Simulation summary

When Ba on Zr's site in HfZrO4 (P-1) (an ordered alloy) is calculated with r²SCAN, the nearest-neighbor Ba-O distance (charge state +4) is 2.43 Å, the Ba off-site displacement, q = +4 is 0.43 Å, the nearest-neighbor Ba-O distance (charge state 0) is 2.37 Å, the Ba off-site displacement, q = 0 is 0.63 Å, the nearest-neighbor Ba-O distance (charge state -1) is 2.38 Å and the Ba off-site displacement, q = -1 is 0.44 Å.